When Ge on Si's site next to N on O's site in alpha-quartz SiO2 [P3221] (charge 0, spin 1/2, about C1 symmetry, nucleus: O with 2 Si at 1.61 Å, 3.13 Å from the atom with the most spin) is calculated with r²SCAN on HSE06 geometries (remark: in a test radical the isotropic part was over 25% off the all-electron value), the isotropic ¹⁷O hyperfine coupling a is -1.46 MHz and the axial ¹⁷O hyperfine coupling b (A∥ = a + 2b) is -0.86 MHz.
When the V<sub>Al</sub> defect in α-alumina [R-3c, #167] (charge +2, spin 3/2, about C1 symmetry, nucleus: O with 3 Al at 1.87 to 1.93 Å, with the most spin, mean of 2 alike) is calculated with r²SCAN on HSE06 geometries (remark: a lower, rearranged state exists; the state is in doubt; in a test radical the isotropic part was over 25% off the all-electron value), the isotropic ¹⁷O hyperfine coupling a is -30.9 MHz and the axial ¹⁷O hyperfine coupling b (A∥ = a + 2b) is -37.6 MHz.
When Ti on Hf's site next to a vacancy of O in monoclinic HfO2 [P21/c] (charge -1, spin 1/2, on the O site with 3 Hf at a mean 2.08 Å, about C1 symmetry, nucleus: O with 3 Hf at 2.10 to 2.18 Å and 1 Ti at 2.41 Å, 2.41 Å from the atom with the most spin) is calculated with DD-PBE0 on HSE06 geometries, the isotropic ¹⁷O hyperfine coupling a is -5.37 MHz, the axial ¹⁷O hyperfine coupling b (A∥ = a + 2b) is -0.68 MHz, the quadrupole coupling eQVzz/h of ¹⁷O is -0.70 MHz and the net spin on the atom (in its Voronoi cell) is 0.009 electrons.
When interstitial Zr in monoclinic ZrO2 [P21/c] (charge +1, spin 1/2, about C1 symmetry, nucleus: O with 4 Zr at 2.13 to 2.28 Å, 3.41 Å from the atom with the most spin) is calculated with r²SCAN on HSE06 geometries (remark: in a test radical the isotropic part was over 25% off the all-electron value), the isotropic ¹⁷O hyperfine coupling a is -10.9 MHz and the axial ¹⁷O hyperfine coupling b (A∥ = a + 2b) is -2.85 MHz.
We ran DD-PBE0 on HSE06 geometries on Li on Zn's site in InGaZnO4 [P2/m] (Ga and Zn ordered in rows, charge 0, spin 1/2, about C1 symmetry, nucleus: O with 1 Li at 1.95 Å and 3 In at 2.13 to 2.14 Å, 2.84 Å from the atom with the most spin) and found that its isotropic ¹⁷O hyperfine coupling a is -6.04 MHz, its axial ¹⁷O hyperfine coupling b (A∥ = a + 2b) is -6.05 MHz, its quadrupole coupling eQVzz/h of ¹⁷O is 2.73 MHz and its net spin on the atom (in its Voronoi cell) is 0.033 electrons.
We ran DD-PBE0 on HSE06 geometries on the V<sub>O</sub> defect in β-gallium oxide [C2/m, #12] (charge +1, spin 1/2, on the O site with 3 Ga at a mean 1.91 Å, about Cs symmetry, nucleus: O with 4 Ga at 1.92 to 2.09 Å, 4.23 Å from the atom with the most spin) (remark: this charge is never the stable one) and found that its isotropic ¹⁷O hyperfine coupling a is -23.8 MHz, its axial ¹⁷O hyperfine coupling b (A∥ = a + 2b) is -2.51 MHz, its quadrupole coupling eQVzz/h of ¹⁷O is -2.61 MHz and its net spin on the atom (in its Voronoi cell) is 0.019 electrons.